DFT results

According to DFT (r2SCAN), Cu1 F6 V1 (P-1, #2) has a D_calc of 3.91 g/cc, an energy above the lowest-energy combination of other phases of -28 meV per atom and a cohesive energy of the solid of 4.39 eV/atom.